Calculated properties

ZnGeS2 [P3m1] by r2SCAN, static, by perturbation theory → static powder d_eff 52.21 pm/V, largest static nonlinear optical coefficient d for parallel polarisations 68.13 pm/V
BiV2SbO8 [C2] by r2SCAN, static, by perturbation theory → static powder d_eff 6.31 pm/V, largest static nonlinear optical coefficient d for parallel polarisations 10.78 pm/V
Ga8Te7Se5 [P1] by r2SCAN, static, by perturbation theory → static powder d_eff 70.37 pm/V, largest static nonlinear optical coefficient d for parallel polarisations 133.81 pm/V
MgMoSeO6 [P2_12_12] by r2SCAN, static, by perturbation theory → static powder d_eff 4.13 pm/V, largest static nonlinear optical coefficient d for parallel polarisations 5.65 pm/V
NaMoSbO4F2 [P-42_1m] by r2SCAN, static, by perturbation theory → static powder d_eff 4.44 pm/V, largest static nonlinear optical coefficient d for parallel polarisations 6.06 pm/V
Ga15P5Se11 [Cm] by r2SCAN, static, by perturbation theory → static powder d_eff 52.48 pm/V, largest static nonlinear optical coefficient d for parallel polarisations 102.76 pm/V
Zn2(BF4)As [C2] by r2SCAN, static, by perturbation theory → static powder d_eff 3.90 pm/V, largest static nonlinear optical coefficient d for parallel polarisations 6.66 pm/V
SrTa2V2O11 [Cc] by r2SCAN, static, by perturbation theory → static powder d_eff 1.93 pm/V, largest static nonlinear optical coefficient d for parallel polarisations 3.75 pm/V
KAsS2 [Cc] by r2SCAN, static, by perturbation theory → static powder d_eff 6.31 pm/V, largest static nonlinear optical coefficient d for parallel polarisations 15.43 pm/V
Zn4SnS6 [C222] by r2SCAN, static, by perturbation theory → static powder d_eff 14.21 pm/V, largest static nonlinear optical coefficient d for parallel polarisations 19.42 pm/V
GaAsS3 [Cmc2_1] by r2SCAN, static, by perturbation theory → static powder d_eff 21.15 pm/V, largest static nonlinear optical coefficient d for parallel polarisations 28.14 pm/V
Cs4Te3SeS2 [P1] by r2SCAN, static, by perturbation theory → static powder d_eff 265.67 pm/V, largest static nonlinear optical coefficient d for parallel polarisations 609.38 pm/V
Cu3TaTe4 [P-43m] by r2SCAN, static, by perturbation theory → static powder d_eff 23.27 pm/V, largest static nonlinear optical coefficient d for parallel polarisations 31.80 pm/V